{"formula": "OsIr7", "sg": "Fm-3m, no. 225", "xc": "PBEsol", "wavenumber of the lowest-lying optical phonon at the Brillouin zone centre (negative if imaginary) [cm-1]": 108.0}
{"formula": "MnCaSe2", "sg": "R-3m, no. 166", "xc": "MACE-MPA-0 (machine-learned potential)", "remark": "not the ground state", "wavenumber of the lowest-lying optical phonon at the Brillouin zone centre (negative if imaginary) [cm-1]": 91.99}
{"formula": "ScWF6", "sg": "Fm-3m, no. 225", "xc": "PBEsol", "wavenumber of the lowest-lying optical phonon at the Brillouin zone centre (negative if imaginary) [cm-1]": 64.05}
{"formula": "Sr2Au2ZnSi5", "sg": "Amm2, no. 38", "case": "-0.5% uniaxial strain parallel to [100]", "xc": "MACE-MPA-0 (machine-learned potential)", "wavenumber of the lowest-lying optical phonon at the Brillouin zone centre (negative if imaginary) [cm-1]": 60.57}
{"formula": "RaPbWO6", "sg": "P312, no. 149", "xc": "PET-MAD-S 1.6 (machine-learned potential)", "wavenumber of the lowest-lying optical phonon at the Brillouin zone centre (negative if imaginary) [cm-1]": 49.96}
{"formula": "Fr3CsPt2H4", "sg": "Amm2, no. 38", "case": "under biaxial strain of +3% in the (100) plane, other dimensions fixed", "xc": "HISS", "wavenumber of the lowest-lying optical phonon at the Brillouin zone centre (negative if imaginary) [cm-1]": 15.76}
{"formula": "PbTiO3", "sg": "P21/m", "xc": "PBEsol", "wavenumber of the lowest-lying optical phonon at the Brillouin zone centre (negative if imaginary) [cm-1]": 43.91, "average electronic part of the relative permittivity": 5.461, "polarization-averaged long-wavelength refractive index": 2.337, "experiment": "PbTiO3 (P4mm): electronic permittivity = 7 (300 K); PbTiO3 (tetragonal, P4mm): refractive index = 2.75 (at 589 nm)"}
{"formula": "TiIn4N5", "sg": "I-4m2, no. 119", "xc": "PBEsol", "wavenumber of the lowest-lying optical phonon at the Brillouin zone centre (negative if imaginary) [cm-1]": 68.53}
{"formula": "ordered YTe0.5Se1.5", "sg": "P-4m2, no. 115", "xc": "LDA", "wavenumber of the lowest-lying optical phonon at the Brillouin zone centre (negative if imaginary) [cm-1]": 68.71}
{"formula": "CsK2Br3", "sg": "Immm, no. 71", "case": "pressure: 2 GPa", "xc": "PBEsol", "wavenumber of the lowest-lying optical phonon at the Brillouin zone centre (negative if imaginary) [cm-1]": 37.35, "average electronic part of the relative permittivity": 2.800, "polarization-averaged long-wavelength refractive index": 1.673}
{"formula": "wurtzite ZnO", "sg": "P63mc", "xc": "BLYP", "wavenumber of the lowest-lying optical phonon at the Brillouin zone centre (negative if imaginary) [cm-1]": 84.40}
{"formula": "CuF3", "sg": "P6322, no. 182", "case": "biaxially strained by -2% in the (10-10) plane", "xc": "PBEsol", "wavenumber of the lowest-lying optical phonon at the Brillouin zone centre (negative if imaginary) [cm-1]": 160.7}
{"formula": "MnCo2Sn", "sg": "Fm-3m", "case": "+2.25% shear strain between [110] and [001]", "xc": "HSE06", "remark": "doubtful", "wavenumber of the lowest-lying optical phonon at the Brillouin zone centre (negative if imaginary) [cm-1]": 147.7}
{"formula": "ScBrI2", "sg": "Cm", "xc": "HSE06+D3", "wavenumber of the lowest-lying optical phonon at the Brillouin zone centre (negative if imaginary) [cm-1]": 25.64}
{"formula": "Cu4Al3", "sg": "Immm, no. 71", "xc": "PBEsol", "wavenumber of the lowest-lying optical phonon at the Brillouin zone centre (negative if imaginary) [cm-1]": 113.1}
{"formula": "ordered WGe0.5Si1.5", "sg": "Cm, no. 8", "xc": "PBEsol", "wavenumber of the lowest-lying optical phonon at the Brillouin zone centre (negative if imaginary) [cm-1]": 125.5, "electron-phonon interaction constant lambda": 0.105, "conduction-electron mean free path at room temperature [nm]": 33.62}
{"formula": "TiTaAuC", "sg": "R3m, no. 160", "xc": "PET-MAD-S 1.6 (machine-learned potential)", "wavenumber of the lowest-lying optical phonon at the Brillouin zone centre (negative if imaginary) [cm-1]": 77.02}
{"formula": "Zr5Ru3", "sg": "P4/mmm, no. 123", "xc": "CHGNet 0.3.0 (machine-learned potential)", "wavenumber of the lowest-lying optical phonon at the Brillouin zone centre (negative if imaginary) [cm-1]": 33.30}
{"formula": "TiIr", "sg": "Cmmm, no. 65", "case": "under biaxial strain of +1.5% in the (001) plane, other dimensions fixed", "xc": "r²SCAN", "wavenumber of the lowest-lying optical phonon at the Brillouin zone centre (negative if imaginary) [cm-1]": 94.95}
{"formula": "Ca4PNBr2", "sg": "P2/m", "xc": "PBEsol", "wavenumber of the lowest-lying optical phonon at the Brillouin zone centre (negative if imaginary) [cm-1]": 64.57}
{"formula": "TiMo2TaSi4", "sg": "Pmm2, no. 25", "case": "+3% uniaxial strain parallel to [010]", "xc": "PET-OMAD-S (machine-learned potential)", "wavenumber of the lowest-lying optical phonon at the Brillouin zone centre (negative if imaginary) [cm-1]": 111.7}
{"formula": "InGa2BSb4", "sg": "Pm", "case": "+2% biaxial strain in the (001) plane", "xc": "MACE-MPA-0 (machine-learned potential)", "wavenumber of the lowest-lying optical phonon at the Brillouin zone centre (negative if imaginary) [cm-1]": 39.36}
{"formula": "Pb2Fe2OS2F2", "sg": "I4/mmm, no. 139", "case": "pressure: 6 GPa", "xc": "r²SCAN", "wavenumber of the lowest-lying optical phonon at the Brillouin zone centre (negative if imaginary) [cm-1]": 54.57}
{"formula": "MoAs2", "sg": "C2/m, no. 12", "xc": "LDA", "wavenumber of the lowest-lying optical phonon at the Brillouin zone centre (negative if imaginary) [cm-1]": 142.1}